Simulation summary

With HSE06, we obtain for argon at an interstitial site (Ar_i) in B-niobium(V) oxide (#15) (remark: this charge state isn't settled) a nearest-neighbour distance d_NN of Ar (neighbour: O), charge -2 of 2.40 Å.